Computed values

1. Zr2NiSbP (P6_3/mmc), on the lattice of Zr2NiAsP: PBEsol+DMFT largest long-lived d-shell local moment in the paramagnetic state 0.019 μ_B, highest instantaneous on-site magnetic moment of the d electrons 0.972 μ_B, quasiparticle mass enhancement 1/Z 1.029
2. Fe2PdMn6 (C2/m), +0.8% biaxial strain in the (001) plane: GGA-PBEsol (remark: not the ground state; doubtful) DOS within ~0.2 eV of EF 1.214 states/eV per atom, spin polarization P close to the Fermi level 2.79 %, highest spin magnetic moment among all atomic sites 2.040 μ_B, E_strained − E_unstrained 1.707 meV atom⁻¹, average of the two in-plane principal stresses (tension taken as positive) 3.018 GPa
3. La2CoAg (P21/m): r²SCAN atomic volume 25.4 Å³ per atom
4. MgTaRuCu (P4/nmm): r²SCAN DOS within ~0.4 eV of EF 0.544 states/eV per atom, ΔE relative to the F-43m configuration -96.93 meV atom⁻¹